Computed values

We ran r²SCAN+rVV10 on cubic Sr3AlO [Pm-3m, #221] and found that its V/N is 27.3 Å³/atom.
When neutral Mg_{Ag} (next to 6 Ag and 6 Ga) in monoclinic MgAg5Ga6 [C2/m, #12] (36-atom cell, μi = μi(pure element)) is calculated with LDA (remark: doubtful: it includes the strain energy of another functional's geometry), the E_form is -0.35 eV.
When Bi_{Se} (next to 3 Li, 2 Mn and 1 Sc) in monoclinic Li2ScMnSe4 [P2/m, #10] (substitution level 1/16) is calculated with HSE06, the DOS within ~0.4 eV of EF is 0.128 states/eV per atom, the spin polarisation near the Fermi level is 74.18 %, the M_tot per cell is 15 μB and the maximum local spin moment is 4.416 μB.
We ran PET-OMat-S (machine-learned potential) on hexagonal BaSr2Au6(10-10) [P6/mmm, #191] (14.2-Å-thick slab) and found that its specific surface energy is 0.58 J/m^2.
We ran PBEsol on Pt substituting for Au in Pd3Au2In3 [P63/mcm] (1 in 8) and found that its substitution energy is -0.04 eV.
When tetragonal BaSr2CaSb2O(100) [I4mm, #107] (7.4-Å-thick slab) is calculated with r2SCAN, the work function Φ is 3.04 eV.
We ran PBEsol on trigonal RbGeSbBr6(11-20) [P312, #149] (7.2-Å-thick slab) and found that its electron affinity is 3.57 eV.
When rhombohedral MgAgCl3(11-20) [R-3, #148] (9.7-Å-thick slab) is calculated with PBEsol, the calculated VBM–CBM gap is 2.84 eV.
We ran r²SCAN+SOC on the (100) surface of Y2Pd2Al [P4/mbm] (11.1 Å film) (remark: doubtful: it includes the strain energy of another functional's geometry) and found that its specific surface energy is 1.44 J/m^2.
We ran PBEsol on neutral V_{Pd} (site 3 of 3) in orthorhombic Pt2Pd5Al [Pbam, #55] (32-atom cell, μi = μi(pure element)) and found that its E_form is 1.49 eV.
We ran PBEsol on triclinic LiNaPb2Br5Cl [P1, #1] and found that its V/N is 29.9 Å³/atom.
When orthorhombic ordered Cd0.6Hg0.4Te(100) [Imm2, #44] (6.9-Å-thick slab) is calculated with PBEsol+D3, the VBM depth below vacuum is 5.17 eV.
We ran HISS on hexagonal PdNi5(11-20) [P-6m2, #187] (5.1-Å-thick slab) and found that its total magnetic moment per atom is 0.82 μ_B/atom.
When neutral Ag_{Sn} in tetragonal Ag2CuSnSe4 [I-42m, #121] (32-atom cell, μi = μi(pure element)) is calculated with PET-OMat-S (machine-learned potential), the E_form is 1.92 eV.
We ran TM on monoclinic InGaAl2O6(001) [C2/c, #15] (10.4-Å-thick slab) and found that its electron affinity is 5.10 eV.
We ran r2SCAN on neutral Te_{Ge} (site 1 of 4) in triclinic copper germanium telluride [P1, #1] (cell size N_atoms = 24) and found that its DOS within ~0.4 eV of EF is 0.271 states/eV per atom.
We ran PET-MAD-S 1.6 (machine-learned potential) on neutral V_{Te} in trigonal Zr2N2Te [P-3m1, #164] (30-atom cell, μi = μi(pure element)) and found that its E_form is 1.90 eV.
When monoclinic Sc8Cd3Ag [C2/m, #12] is calculated with r2SCAN, the V/N is 22.8 Å³/atom.
We ran r2SCAN on tetragonal Sc2MnPt9 [P4/mmm, #123] and found that its DOS within ~0.4 eV of EF is 0.680 states/eV per atom, its spin polarisation near the Fermi level is 9.02 % and its maximum local spin moment is 4.212 μB.
When neutral V_{In} in trigonal InAl5PAs5 [P3m1, #156] (48-atom cell, μi = μi(pure element)) is calculated with r2SCAN (remark: doubtful), the E_form is 3.14 eV.
When tetragonal dizirconium silicide [I4/mcm, #140] is calculated with r2SCAN, the DOS within ~0.4 eV of EF is 0.524 states/eV per atom.
When a (100) film of Ir2CoZn (about 9 Å thick, with Fe for the outermost Co) is calculated with PBEsol (remark: doubtful), the DOS within ~0.2 eV of EF is 1.081 states/eV per atom, the spin polarisation near the Fermi level is -16.45 % and the maximum local spin moment is 2.804 μB.
We ran MS0 on rhombohedral HgGaSbTe(11-20) [R3m, #160] (4.4-Å-thick slab) (remark: doubtful: it includes the strain energy of another functional's geometry) and found that its specific surface energy is 0.26 J/m^2.
We ran r2SCAN on orthorhombic Nb6WMo5(001) [Immm, #71] (6.8-Å-thick slab) and found that its work function Φ is 4.59 eV.